Calculations on SnCuO<sub>2</sub> [#99] with DFT (LDA) yield a N(E) within ~0.2 eV of E<sub>F</sub> of 0.415 states/eV per atom and an average v<sub>F</sub> of 3.486 10⁵ m/s.
With DFT-r2SCAN, we obtain for fcc Mg(311) surface (6.8-Å-thick slab) a N(E) within ~0.2 eV of E<sub>F</sub> of 0.491 states/eV per atom.
With DFT-PBE, we obtain for the (110) surface of MnAu2 [I4/mmm] (11.8 Å film) a N(E) within ~0.2 eV of E<sub>F</sub> of 0.436 states/eV per atom, a spin polarisation near the Fermi level of -26.46 % and a maximum local spin moment of 4.134 μB.
Calculations on Ge<sub>4</sub>Si<sub>3</sub>C(010) surface [#8] (7.5-Å-thick slab) with DFT-PBEsol yield a N(E) within ~0.2 eV of E<sub>F</sub> of 0.134 states/eV per atom.
With DFT-PBE, we obtain for epsilon-Ti<sub>2</sub>N(001) surface (6.0-Å-thick slab) a N(E) within ~0.2 eV of E<sub>F</sub> of 1.079 states/eV per atom.
Calculations on Nb2CN [Imm2] with DFT-PBE yield a N(E) within ~0.2 eV of E<sub>F</sub> of 0.521 states/eV per atom and an average v<sub>F</sub> of 3.354 10⁵ m/s.
Calculations on the (001) surface of CoNi2Si6 [Immm] (5.7 Å film) with DFT-PBEsol yield a N(E) within ~0.2 eV of E<sub>F</sub> of 0.543 states/eV per atom.
With DFT-PBE, we obtain for the (100) surface of NiSb2 [Pnnm] (5.2 Å film) a N(E) within ~0.2 eV of E<sub>F</sub> of 0.750 states/eV per atom.
With r2SCAN+rVV10, we obtain for CeCo2Si2 [I4/mmm] (remark: doubtful) a N(E) within ~0.2 eV of E<sub>F</sub> of 0.911 states/eV per atom.
Calculations on the (10-10) surface of L11 PtCu [R-3m] (5.4 Å film) with BLYP yield a N(E) within ~0.2 eV of E<sub>F</sub> of 0.734 states/eV per atom.
With DFT-PBE, we obtain for a nanosheet of 2H-TaS<sub>2</sub> (1 monolayer) a N(E) within ~0.2 eV of E<sub>F</sub> of 0.738 states/eV per atom.
With DFT-PBE, we obtain for BiPd [#194] a N(E) within ~0.2 eV of E<sub>F</sub> of 0.467 states/eV per atom.
With r2SCAN+rVV10, we obtain for the (010) surface of orthorhombic PtSi [Pnma] (5.5 Å film) a N(E) within ~0.2 eV of E<sub>F</sub> of 0.368 states/eV per atom.
With DFT-PBEsol, we obtain for Si<sub>2</sub>CGe [#160] a N(E) within ~0.2 eV of E<sub>F</sub> of 0.138 states/eV per atom.
With DFT-PBE, we obtain for PdNiGe(001) surface [#129] (18.6-Å-thick slab) a N(E) within ~0.2 eV of E<sub>F</sub> of 0.174 states/eV per atom.
With DFT-r2SCAN, we obtain for NbReSi(10-10) surface [#189] (5.9-Å-thick slab) a N(E) within ~0.2 eV of E<sub>F</sub> of 0.867 states/eV per atom.
With DFT-r2SCAN, we obtain for a nanosheet of HfVTe<sub>4</sub> [#10] (1 monolayer) a N(E) within ~0.2 eV of E<sub>F</sub> of 0.391 states/eV per atom, a spin polarisation near the Fermi level of 52.22 % and a maximum local spin moment of 1.763 μB.
Calculations on RuIr(110) surface [#123] (9.6-Å-thick slab) with DFT-PBEsol yield a N(E) within ~0.2 eV of E<sub>F</sub> of 1.327 states/eV per atom.
Calculations on the (100) surface of Ti2GeSi3 [C2] (4.2 Å film) with DFT-PBEsol yield a N(E) within ~0.2 eV of E<sub>F</sub> of 0.648 states/eV per atom.
Calculations on W<sub>3</sub>Ge<sub>2</sub>Si<sub>4</sub>(010) surface [#42] (6.9-Å-thick slab) with rev-vdW-DF2 yield a N(E) within ~0.2 eV of E<sub>F</sub> of 0.724 states/eV per atom.
With DFT-PBEsol, we obtain for CaMnCoP<sub>2</sub> [#119] a N(E) within ~0.2 eV of E<sub>F</sub> of 0.433 states/eV per atom.
With DFT-PBE, we obtain for the (010) surface of Ga [Cmce] (7.7 Å film) (remark: doubtful) a N(E) within ~0.2 eV of E<sub>F</sub> of 0.439 states/eV per atom.
With DFT-PBEsol, we obtain for Sn4C3Ge [P3m1] a N(E) within ~0.2 eV of E<sub>F</sub> of 0.227 states/eV per atom.
Calculations on SmTe(10-10) surface [#194] (7.6-Å-thick slab) with DFT (LDA) yield a N(E) within ~0.2 eV of E<sub>F</sub> of 5.175 states/eV per atom, a spin polarisation near the Fermi level of 99.30 % and a maximum local spin moment of 5.609 μB.
With DFT-PBEsol, we obtain for the (110) surface of MoGeSi [C2/m] (12.0 Å film) a N(E) within ~0.2 eV of E<sub>F</sub> of 0.498 states/eV per atom.
Calculations on CuInO<sub>2</sub> [#156] with revPBE+D3(BJ) yield a N(E) within ~0.2 eV of E<sub>F</sub> of 0.426 states/eV per atom and an average v<sub>F</sub> of 1.928 10⁵ m/s.
With DFT (LDA), we obtain for the (110) surface of HfTiN2 [P4/mmm] (6.5 Å film) a N(E) within ~0.2 eV of E<sub>F</sub> of 0.436 states/eV per atom.
Calculations on the (110) surface of TaVRu2 [P4/mmm] (6.2 Å film) with DFT-PBEsol yield a N(E) within ~0.2 eV of E<sub>F</sub> of 1.044 states/eV per atom.
Calculations on the (10-10) surface of Hf2TiC3 [P-3m1] (8.3 Å film) with DFT (LDA) yield a N(E) within ~0.2 eV of E<sub>F</sub> of 0.558 states/eV per atom.
With PBE+D3(BJ), we obtain for Li<sub>2</sub>ZnGe [#216] (remark: doubtful) a N(E) within ~0.2 eV of E<sub>F</sub> of 0.030 states/eV per atom.
Calculations on PtAu(10-10) surface [#166] (5.8-Å-thick slab) with DFT-PBE yield a N(E) within ~0.2 eV of E<sub>F</sub> of 1.036 states/eV per atom.
Calculations on a nanosheet of NbSSe [#160] (1 monolayer) with PBE+D3(BJ) yield a N(E) within ~0.2 eV of E<sub>F</sub> of 0.906 states/eV per atom.